First-principles data

We ran PBEsol on rescaled r²SCAN geometries (VASP) on interstitial helium at an intrinsic stacking fault on the (111) plane of cubic Si (Fd-3m, cubic) (0 charge state, referenced to its preferred site in the bulk) (remark: not checked against measurements) and found that its E_seg (1.6 Å from the fault midplane, coordinated by 6 Si) is -0.296 eV. When the transition state in the aqueous oxidation of the Si-Ge bond of SiH2(GeH3)-GeH3 (a cluster model of SiGe) by H2SO5 (3 further explicit waters, etchant at 1 mol/L, its parts already together, one-step oxidation; at this point: Si-O forms, Ge-O forms, Si-Ge breaks, O-O breaks and 2 H transfers) is calculated with B3LYP-D4/C-PCM, the interatomic distance r(Si-Ge) for the bond to the departing group is 2.490 Å, the magnitude of the imaginary frequency ν‡ is 573 cm-1, the r(Si–O, forming) is 2.071 Å and the angle between the forming bond and the leaving-group bond is 72 deg. We ran HSE06 on a defect pair of interstitial H and interstitial H in wurtzite GaN (most stable geometry for each charge state) (remark: the pair may not be bound; not checked against measurements) and found that its minimum eigenvalue of the elastic dipole tensor P(q = +2), electron chemical potential at the VBM (positive for a defect that expands the host) is 12.6 eV, its P_2 (principal elastic dipole components ordered P_1 ≤ P_2 ≤ P_3, positive = expansive), q = +2, E_F = E_VBM is 16.7 eV and its P_1 in the +2 charge state for E_F = E_v (elastic dipole principal values ordered P_1 ≥ P_2 ≥ P_3, positive for dilatation of the crystal) is 16.9 eV. We ran rev-vdW-DF2//r²SCAN+rVV10 on the reaction O-SiH3* + H2O → O-SiH2(OH)* + H2 (co-reactant's ligand exchange; following O-H* + SiH3(NiPr2) → O-SiH3* + HNiPr2; the grafted Si is bonded to one O of the surface) on OH-terminated amorphous SiO₂ (4.1 OH/nm²) (periodic surface cell, 1.45 nm²) (remark: not checked against measurements; one patch of a glass that a learned potential made) and found that its reactant adsorption energy (negative if bound) is -0.63 eV, its overall reaction energy, from separated reactants to separated products is -1.24 eV, its reaction energy from separated reactants to adsorbed products, before desorption is -1.28 eV and its ΔE_des of the gaseous product is 0.03 eV. When the reaction Al* + 3 F* + 2 H2(g) → Al vacancy + AlH2F(g) + 2 HF(g) at a top Al atom (originally bonded to 3 F and 3 O) on fluorinated α-Al2O3(0001), with 10.2 F per nm² (in a rebuilt form of the surface, 1.37 nm² cell) is calculated with RPBE//r²SCAN+rVV10 (remark: r2SCAN+rVV10 missed its lab check on which materials etch; the starting site has a lower form; the surface has many rebuilt forms, and lower ones may exist), the ΔE_overall per atom removed is 5.93 eV. When the gas-phase dissociative electron attachment e⁻ + Pt(CO)2(CNMe) → Pt(CO)2⁻ + CNMe (CNMe: methyl isocyanide) is calculated with PBE0-D3(BJ)//ωB97X-D3(BJ) (remark: not checked against measurements), the thermochemical threshold E_th(0 K) is 0.26 eV. We ran r²SCAN with semicore states on an O atom (bonded to 1 In and 2 Ga at 1.86 to 2.19 Å) in a-InGaZnO₄ at a low density of 5.53 g/cm³ (pristine structure from quench run 3) (remark: such values missed their lab check; a learned potential made the glass) and found that its ¹⁷O C_Q is 5.28 MHz. We ran PBEsol on HSE06 geometries on a defect pair of a Zn monovacancy and interstitial H in wurtzite ZnO (charge +1, spin 1, about Cs symmetry, nucleus: O with 3 Zn at 2.01 to 2.02 Å, with the most spin, mean of 2 alike) and found that its Fermi contact hyperfine coupling a_iso of ¹⁷O is -7.79 MHz, its oxygen-17 anisotropic hyperfine constant b, defined by A∥ = a + 2b is -24.5 MHz, its C_Q(¹⁷O) is -2.16 MHz and its spin density integrated over the atom's Voronoi cell is 0.379 electrons. We ran r2SCAN on an O atom (neighbours Ga at 1.82 Å (which has 4 O), Ga at 1.84 Å (5 O), Ga at 1.85 Å (4 O)) in amorphous Ga2O3 (defect-free, quenched sample 1) (remark: not checked against measurements; a learned potential made the glass) and found that its initial-state O 1s binding energy relative to the average for oxygen in the defect-free film is 0.29 eV. We ran RPBE ΔSCF on r²SCAN+rVV10 geometries on a surface Ti atom (bonded to 5 N, and to O of the adsorbate; 0.1 Å above the adsorbate-free surface's top heavy atom; one of 2 alike) beside intact adsorbed O3 on clean (100)-oriented TiN surface (θ = 0.86 nm⁻²) (remark: its lab check passed, but had no case like this; its calibration, in a metal, may not carry over; at best metastable, as a reacted form is lower) and found that its Ti 2p3/2 BE (vs. E_F, one-point calibration to experiment) is 455.16 eV. We ran PBE0-D3(BJ)//ωB97X-D3(BJ) on the gas-phase dissociative electron attachment e⁻ + BH(PH3) → B(PH3) + H⁻ (remark: not checked against measurements; a ground state's spin is unsure) and found that its thermochemical threshold E_th(0 K) is 3.45 eV. We ran HSE06-D3(BJ)//r²SCAN+rVV10 on the reaction C2H2(g) → C2H2* (addition to dangling bonds; one C atom bonds to each site) at the two atoms of one dimer (bare Si and bare Si) on otherwise H-covered 3C-SiC(001)-2×1 (periodic surface cell, 1.52 nm²) (remark: not checked against measurements) and found that its reaction energy relative to the separated reactants is -3.87 eV. We ran a collision-limit estimate on ωB97M-V//PBE0-D3(BJ) on the gas-phase reaction ScCl2(OiPr) → ScCl2 + OiPr (remark: not checked against measurements; unsure, as CCSD(T) disagrees) and found that its maximum possible log10 k∞ at 200 °C, k∞ in s⁻¹ is -35.3, its maximum possible log10 k∞ at 300 °C, k∞ in s⁻¹ is -25.9 and its maximum possible log10 k∞ at 400 °C, k∞ in s⁻¹ is -19.2. We ran HSE06 on a defect pair of Be on the Al site and an Al monovacancy in wurtzite AlN (P6₃mc, hexagonal) (total magnetization (μB): 0 for q = -2, 1 for q = -3) (remark: the spin is unsure; may be a broken-symmetry spin state; the pair isn't bound at some charges; such barriers missed their lab check, and real ones can be far lower) and found that its electron capture barrier E_b (classical, CCD, initial charge state q = -2) is 2.39 eV, its E_b (Marcus), electron capture, q = -2 is 1.35 eV and its activation barrier for capture of a hole at charge -3, Marcus model is 1.41 eV. We ran rev-vdW-DF2 on r²SCAN+rVV10 geometries on a single Ru atom on unsupported pristine trigonal-prismatic (1H) monolayer WSe₂ at 4% equibiaxial tensile strain (remark: not checked against measurements) and found that its barrier to cross the sheet from its most stable binding site is 1.17 eV. When a free-standing (100) slab, 0.43 nm thick, of cubic AlNi (Pm-3m, cubic) (3-atomic-layer slab, Al termination on both surfaces, 300 K, current ∥ [010]) is calculated with PBEsol on rescaled r²SCAN geometries (remark: not checked against measurements), the ballistic conductance divided by width (G_b/W) is 8.31 G₀/nm, the ballistic conductance per unit area is 1.50 ×10¹⁵ S/m², the ballistic conductance per area normalized to the bulk value is 1.51 and the conductivity ratio σ/σ_bulk assuming equal, constant relaxation times is 1.46.